Formula	Space group	Case	Theory	Remark	Result
GaN	P63mc	IDB* configuration of the (11-20) inversion domain boundary	PBEsol on r²SCAN geometries	not checked against measurements	fault energy per unit area 373 mJ/m²
ZnS	F-43m	ISF lying in the (111) plane, 3% compressive strain normal to the plane, including the work done against the constant normal stress	LDA on r²SCAN geometries	not checked against measurements	fault energy per unit area 27.0 mJ/m²
Ag	Fm-3m	(111) CTB	LDA on r²SCAN geometries	not checked against measurements	fault energy per unit area 14.4 mJ/m²
Pd	Fm-3m	(111) CTB, εxx = εyy = −2%, with x and y in the plane	DFT-r2SCAN	not checked against measurements	fault energy per unit area 65.3 mJ/m²
Ti	P63/mmc	I2 stacking fault on (0001), under 2% tensile biaxial strain in the plane	DFT-r2SCAN	not checked against measurements	fault energy per unit area 364 mJ/m²
SiC	P63mc	(3,1) single Shockley-type stacking fault on (0001), 4H stacking, Zhdanov sequence taken in the direction of the Si face, hole density of 2×10²⁰ /cm³ in the valence band	DFT-r2SCAN	not checked against measurements	fault energy per unit area 14.8 mJ/m²
GaP	F-43m	(110) antiphase boundary, translated parallel to the fault from the ideal position, stretched 2% along both in-plane axes	LDA on r²SCAN geometries	not checked against measurements	fault energy per unit area 474 mJ/m²
AlN	F-43m	antiphase boundary on (112), after sliding sideways from the ideal structure, mean of two inequivalent boundaries	PBEsol on r²SCAN geometries	not checked against measurements; the two boundaries charge each other, so it depends on their spacing	fault energy per unit area 5962 mJ/m²
RuTi	Pm-3m	(110) antiphase boundary, one half-crystal displaced by 1/2[1-11] relative to the other	DFT-r2SCAN	this method missed its lab check	fault energy per unit area 1391 mJ/m²
ZnO	P63mc	IDB* configuration of the (10-10) inversion domain boundary, 2% biaxial tensile strain in the plane	LDA on r²SCAN geometries	not checked against measurements	fault energy per unit area 145 mJ/m²
intrinsic (111) stacking fault in compositionally disordered zinc-blende In0.75Ga0.25P	-	no solute redistribution	DFT-r2SCAN	this method missed its lab check	fault energy 23.6 mJ/m²
InAs	F-43m	(110) antiphase boundary, translated parallel to the fault from the ideal position, 10×10²⁰ conduction electrons per cm³	PBEsol on r²SCAN geometries	not checked against measurements	fault energy per unit area 342 mJ/m²
InP	P63mc	inclusion of four cubically stacked layers on (0001), both faces together	DFT-r2SCAN	not checked against measurements	fault energy per unit area -42.2 mJ/m²; unrelaxed fault energy -41.4 mJ/m²
BN	F-43m	ISF lying in the (111) plane, εxx = εyy = −2%, with x and y in the plane	HSE06 on r²SCAN geometries	not checked against measurements	fault energy per unit area 155 mJ/m²
GaAs	F-43m	twinned slab bounded by two (111) twin boundaries three interplanar spacings apart, both boundaries taken together	HSE06 on r²SCAN geometries	not checked against measurements	fault energy per unit area 42.9 mJ/m²
Rh	Fm-3m	(111) CTB, normal strain of +3% across the plane (positive = tensile), σ⊥ held at the resulting value and its work included	PBEsol on r²SCAN geometries	not checked against measurements	fault energy per unit area 99.6 mJ/m²
Ge	Fd-3m	ISF lying in the (111) plane, using a short periodic cell	DFT-r2SCAN	this method missed its lab check on alloys	fault energy per unit area 78.4 mJ/m²
random fcc Al0.917Ga0.083 alloy with an intrinsic stacking fault on (111)	-	no solute redistribution	RPBE on r²SCAN geometries	the same calculation in r2SCAN missed its lab check	fault energy 106 mJ/m²
PbS	Fm-3m	coherent (111) twin boundary with anions at the boundary plane	DFT-r2SCAN	not checked against measurements	fault energy per unit area 150 mJ/m²
Cu3Au	Pm-3m	(111) antiphase boundary, one half-crystal displaced by 1/2[1-10] relative to the other	DFT-r2SCAN	this method missed its lab check	fault energy per unit area 96.3 mJ/m²
intrinsic (111) stacking fault in compositionally disordered zinc-blende GaAs0.75P0.25	-	no solute redistribution	DFT-r2SCAN	this method missed its lab check	fault energy 49.3 mJ/m²
TiC	Fm-3m	coherent twin boundary through the anions on (111)	LDA on r²SCAN geometries	not checked against measurements	fault energy per unit area 1860 mJ/m²
Pt	Fm-3m	ISF lying in the (111) plane	DFT-r2SCAN	-	fault energy per unit area 336 mJ/m²; unrelaxed fault energy 368 mJ/m²
Y	P63/mmc	(0001) I1 intrinsic stacking fault	DFT-r2SCAN	not checked against measurements	fault energy per unit area 63.6 mJ/m²; unrelaxed fault energy 65.6 mJ/m²
GaSb	F-43m	intrinsic stacking fault on (111), under 3% tensile strain along the plane's normal, counting the work against that constant stress	PBEsol on r²SCAN geometries	not checked against measurements	fault energy per unit area 38.9 mJ/m²
InSb	F-43m	(111) CTB, ortho-twin, ε∥ = −2% (biaxial)	PBEsol on r²SCAN geometries	not checked against measurements	fault energy per unit area 13.6 mJ/m²
Ru	P63/mmc	I3 (T2) stacking fault on (0001)	RPBE on r²SCAN geometries	not checked against measurements	fault energy per unit area 720 mJ/m²
random fcc Al0.917Li0.083 alloy with an intrinsic stacking fault on (111)	-	no solute redistribution	DFT-r2SCAN	this method missed its lab check	fault energy 143 mJ/m²
Cu	Fm-3m	ISF lying in the (111) plane, normal strain of +3% across the plane (positive = tensile), σ⊥ held at the resulting value and its work included	PBEsol on r²SCAN geometries	not checked against measurements	fault energy per unit area 37.6 mJ/m²
Ir3Ta	Pm-3m	superlattice extrinsic stacking fault (SESF) on (111), same fault vector 1/3[-1-12] applied at two adjacent planes in turn	PBEsol on r²SCAN geometries	the same calculation in r2SCAN missed its lab check	fault energy per unit area 47.4 mJ/m²
AlAs	F-43m	ISF lying in the (111) plane, electron concentration 10×10²⁰ cm⁻³	LDA on r²SCAN geometries	not checked against measurements	fault energy per unit area 46.6 mJ/m²
CdSe	P63mc	cubic stacking inclusion, four layers thick, on (0001), both boundaries taken together	LDA on r²SCAN geometries	not checked against measurements	fault energy per unit area -12.0 mJ/m²